First-principles data

Pt2Si (I4/mmm), free-standing 0.92 nm diameter [110] nanowire, 24 atoms per repeat, as Pt16Si8, 300 K, current along the wire
functional: RPBE on rescaled r2SCAN geometries
remark: not checked against measurements; gapped, so only thermal carriers conduct and the value is very unsure
conductance in the ballistic limit: 0.558 G₀
area-normalized ballistic conductance: 0.0634 ×10¹⁵ S/m²
ballistic conductance per unit area relative to bulk: 0.119
ratio of electrical conductivity to that of the bulk for a common constant relaxation time: 0.0345

vanadium disilicide (P6_222), unsupported nanowire of diameter 0.97 nm with its axis along [2-1-10], made, longitudinal transport at 300 K, one 27-atom V9Si18 unit per period
functional: RPBE on rescaled r2SCAN geometries
remark: not checked against measurements; partly reconstructed from the ideal cut
ballistic conductance at E − EF = -0.2 eV: 4.43 G₀
ballistic conductance at E − EF = -0.1 eV: 4.15 G₀
ballistic conductance at E − EF = +0.1 eV: 3.66 G₀
ballistic conductance at E − EF = +0.2 eV: 2.90 G₀

palladium monosilicide (Pnma), unsupported nanowire of diameter 0.86 nm with its axis along [001], made, longitudinal transport at 300 K, one 24-atom Pd12Si12 unit per period
functional: PBEsol + non-self-consistent spin-orbit coupling on rescaled r2SCAN geometries
remark: not checked against measurements; partly reconstructed from the ideal cut
conductance in the ballistic limit: 2.13 G₀
area-normalized ballistic conductance: 0.289 ×10¹⁵ S/m²
ballistic conductance per unit area relative to bulk: 0.625
ratio of electrical conductivity to that of the bulk for a common constant relaxation time: 0.298

Ta2Si (I4/mcm), free-standing 0.84 nm diameter [110] nanowire, 30 atoms per repeat, as Ta20Si10, 300 K, current along the wire
functional: PBEsol on rescaled r2SCAN geometries
remark: not checked against measurements; partly reconstructed from the ideal cut
ballistic conductance at E − EF = -0.2 eV: 1.87 G₀
ballistic conductance at E − EF = -0.1 eV: 2.00 G₀
ballistic conductance at E − EF = +0.1 eV: 2.52 G₀
ballistic conductance at E − EF = +0.2 eV: 1.90 G₀

titanium monosilicide (Pnma), unsupported nanowire of diameter 1.02 nm with its axis along [100], made, longitudinal transport at 300 K, one 36-atom Ti18Si18 unit per period
functional: PBEsol on rescaled r2SCAN geometries
remark: not checked against measurements; functionals differ widely on its moments
ballistic conductance at E − EF = -0.2 eV: 3.04 G₀
ballistic conductance at E − EF = -0.1 eV: 2.17 G₀
ballistic conductance at E − EF = +0.1 eV: 1.75 G₀
ballistic conductance at E − EF = +0.2 eV: 2.02 G₀

Al3 Pt2 (P-3m1), unsupported nanowire of diameter 0.44 nm with its axis along [10-10], made, longitudinal transport at 300 K, one 7-atom Al4Pt3 unit per period
functional: RPBE on rescaled r2SCAN geometries
remark: not checked against measurements; partly reconstructed from the ideal cut
ballistic conductance at E − EF = -0.2 eV: 0.985 G₀
ballistic conductance at E − EF = -0.1 eV: 0.615 G₀
ballistic conductance at E − EF = +0.1 eV: 0.356 G₀
ballistic conductance at E − EF = +0.2 eV: 0.975 G₀

W2N (I41/amd), free-standing 0.59 nm diameter [001] nanowire, 18 atoms per repeat, as W12N6, 300 K, current along the wire
functional: r²SCAN
remark: not checked against measurements; magnetic here, unlike the bulk, perhaps spuriously; functionals differ widely on its moments; another spin state competes
ballistic conductance at E − EF = -0.2 eV: 1.89 G₀
ballistic conductance at E − EF = -0.1 eV: 0.833 G₀
ballistic conductance at E − EF = +0.1 eV: 0.972 G₀
ballistic conductance at E − EF = +0.2 eV: 1.34 G₀

dimolybdenum nitride (I4_1/amd), unsupported nanowire of diameter 0.93 nm with its axis along [100], made, longitudinal transport at 300 K, one 24-atom Mo16N8 unit per period
functional: RPBE on rescaled r2SCAN geometries
remark: not checked against measurements
conductance in the ballistic limit: 5.38 G₀
area-normalized ballistic conductance: 0.609 ×10¹⁵ S/m²
ballistic conductance per unit area relative to bulk: 0.660
ratio of electrical conductivity to that of the bulk for a common constant relaxation time: 0.536

rhenium (P6_3/mmc), unsupported nanowire of diameter 1.05 nm with its axis along [10-10], made, 28-atom repeat unit, axial transport at 300 K
functional: PBEsol on rescaled r2SCAN geometries
remark: not checked against measurements; functionals differ widely on its moments
conductance in the ballistic limit: 8.09 G₀
area-normalized ballistic conductance: 0.732 ×10¹⁵ S/m²
ballistic conductance per unit area relative to bulk: 0.633
ratio of electrical conductivity to that of the bulk for a common constant relaxation time: 0.250

niobium (Im-3m), unsupported nanowire of diameter 1.54 nm with its axis along [110], made, 48-atom repeat unit, axial transport at 300 K
functional: r²SCAN
remark: not checked against measurements; magnetic here, unlike the bulk, perhaps spuriously; functionals differ widely on its moments; its moments gain little, and may vanish with more k-points
ballistic conductance at E − EF = -0.2 eV: 12.1 G₀
ballistic conductance at E − EF = -0.1 eV: 11.1 G₀
ballistic conductance at E − EF = +0.1 eV: 13.7 G₀
ballistic conductance at E − EF = +0.2 eV: 11.3 G₀

Al3 Hf1 (I4/mmm), unsupported nanowire of diameter 1.49 nm with its axis along [100], made, D0₂₂ structure, 40 atoms per repeat, Al30Hf10, 300 K, current along the wire axis
functional: RPBE on rescaled r2SCAN geometries
remark: not checked against measurements; partly reconstructed from the ideal cut; functionals differ widely on its moments
conductance in the ballistic limit: 6.45 G₀
area-normalized ballistic conductance: 0.281 ×10¹⁵ S/m²
ballistic conductance per unit area relative to bulk: 0.550
ratio of electrical conductivity to that of the bulk for a common constant relaxation time: 0.188
percentage of ballistic conductance carried by majority-spin electrons: 49 %

TaAs (I41md), free-standing 1.86 nm diameter [100] nanowire, 54 atoms per repeat, as Ta27As27, 300 K, current along the wire
functional: PBEsol on rescaled r2SCAN geometries
remark: not checked against measurements; partly reconstructed from the ideal cut
conductance in the ballistic limit: 7.02 G₀
area-normalized ballistic conductance: 0.202 ×10¹⁵ S/m²
ballistic conductance per unit area relative to bulk: 4.99
ratio of electrical conductivity to that of the bulk for a common constant relaxation time: 1.79
percentage of ballistic conductance carried by majority-spin electrons: 45 %